## HfFeAs (space group P4/nmm)
DFT (r2SCAN) results
total magnetic moment per atom: 0.00 Bohr magnetons per atom

## Sr₈NiAg₂ (space group C2/m)
r2SCAN+rVV10 results
total magnetic moment per atom: 0.01 Bohr magnetons per atom

## Rb₂WCl₆ (space group C2/m)
r2SCAN+U+rVV10 results
total magnetic moment per atom: 0.00 Bohr magnetons per atom

## CrSnO₄ (space group I4̄m2)
r2SCAN+U results
total magnetic moment per atom: 0.33 Bohr magnetons per atom

## EuIr₂Ge₂ (space group I4/mmm)
DFT (r2SCAN) results
total magnetic moment per atom: 1.39 Bohr magnetons per atom

## CH₅MnO₄P (space group Pnma)
r2SCAN+rVV10 results
total magnetic moment per atom: 0.00 Bohr magnetons per atom

## Zr₅Co₄Zn (space group P4/mmm)
DFT (r2SCAN) results
total magnetic moment per atom: 0.00 Bohr magnetons per atom

## La₃Co₂Ge₇ (space group Cmmm)
DFT (r2SCAN) results
total magnetic moment per atom: 0.10 Bohr magnetons per atom